Calculated properties

1. Cu2Al2Si3P4Se4 (P-4): HSEsol V/N 20 Å³ per atom